- oxygen vacancy (V_O) in low-density amorphous InGaZnO4 (ρ = 4.75 g/cm³), 168-atom supercell, sample 7: HSE06 (remark: a learned potential made the glass; not checked against measurements; the RPA puts such levels lower in energy) energy separation EC − ET for the +2/0 transition between the lowest-energy sites of the two charge states 0.24 eV